Simulation summary

Task: estimate the transition-state theory on ωB97M-V//r2SCAN+rVV10 result for the reaction [C2H3O2]* + Ru(tmm)(CO)3 → [C2H3O2]Ru(tmm)(CO)2* + CO (Ru(tmm)(CO)3 = tricarbonyl(trimethylenemethane)ruthenium) at a full inhibitor layer of acetic acid (bound by AcOH + OH* → C2H3O2* + H2O; 3.4 per nm²) on amorphous SiO2 with 4.1×10¹⁴ OH/cm² (A = 1.45 nm², P = 10 Pa) (remark: not checked against measurements; an unconfirmed saddle; one patch of a glass that a learned potential made; the slab has a lower form; with estimated vibrations).
Answer: log10 of the site-normalized net reaction rate in s⁻¹ at 150 °C, with competing channels neglected -14.8, log10 of the site-normalized net reaction rate in s⁻¹ at 250 °C, with competing channels neglected -12.3 and log10 of the site-normalized net reaction rate in s⁻¹ at 350 °C, with competing channels neglected -10.6